The (0001) surface of ScRh3Al2 in P-3m1 was studied in DFT (r2SCAN), where its surface energy γ equals 2.2 J m⁻². Within r2SCAN+rVV10, the (103) surface of stannite Cu2HgSiTe4 in I-42m is found to have a surface energy γ of 0.5 J m⁻².